DFT results

According to ωB97M-V//r²SCAN+rVV10, tetraisopropoxohafnium adsorbed on a full inhibitor layer of (dimethylamino)trimethylsilane (bound by SiMe3(NMe2) + H* → SiC3H9* + C2H7N; 2.5 per nm²), less one molecule per cell, on a-HfO2 slab with 6.7 surface OH per nm² (slab cell with a surface area of 1.19 nm²) (remark: not checked against measurements; one patch of a glass that a learned potential made) has a molecular adsorption energy (negative if bound) of -1.38 eV. According to r²SCAN+rVV10, the reaction AlHMe2 → AlCH4* + CH2* + H* (in which further bonds part too; AlHMe2 = hydridodimethylaluminium) on clean Ru(0001) (slab cell with a surface area of 1.01 nm²) (remark: not checked against measurements) has a reaction energy (from the separated reactants to the adsorbed products) of -3.99 eV. At the r²SCAN+rVV10 level, the reaction O-[C10H23Si]* + HfCp(NMe2)3 → O-Hf(C5H5)(NMe2)2* + [C10H23Si]NMe2 (HfCp(NMe2)3 = (cyclopentadienyl)tris(dimethylamido)hafnium) at a full inhibitor layer of (dimethylamino)dimethyl(octyl)silane (bound by SiMe2(nOct)(NMe2) + H* → SiC10H23* + C2H7N; 2.8 per nm²) on amorphous SiO2 with 4.1 OH per nm² (1.45 nm² cell) (remark: an unconfirmed saddle; one patch of a glass that a learned potential made; the slab has a lower form) shows a Bader charge of the reacting O atom at the transition state of -1.60 e, a Bader charge of the reacting Si atom at the transition state of 2.97 e, a Bader charge of the reacting Hf atom at the transition state of 2.40 e and a Bader charge of the reacting N atom at the transition state of -1.44 e. According to optB88-vdW//r²SCAN+rVV10, bis(acetylacetonato)dicarbonylruthenium adsorbed on a full inhibitor layer of butanethiol (bound by BuSH → C4H9S* + ½ H2; 6.1 per nm²) on clean Cu(111) (slab cell with a surface area of 1.48 nm²) (remark: not checked against measurements) has a molecular adsorption energy (negative if bound) of -0.63 eV. At the r²SCAN+rVV10 level, the reaction C7H5O2* → C7H5O* + O* at a full inhibitor layer of benzoic acid (bound by PhCOOH → C7H5O2* + ½ H2; 5.6 per nm²) on bare TiN(100) (1.78 nm² cell) shows a Bader charge of the reacting Ti atom at the transition state of 1.96 e, a Bader charge of the reacting O atom at the transition state of -0.92 e and a Bader charge of the reacting C atom at the transition state of 0.66 e. According to rev-vdW-DF2//r²SCAN+rVV10, the reaction PC8H19O3* → C8H18 + PHO3* at a full inhibitor layer of octylphosphonic acid (bound by OctPO3H2 → PC8H18O3* + ½ H2; 5.4 per nm²) on bare W(110) (1.48 nm² cell) (remark: r2SCAN+rVV10 missed its lab check on layers' densities and losses; other bonds change too; the products may lie far above their lowest places) has a reaction energy (to the adsorbed products) of -0.50 eV.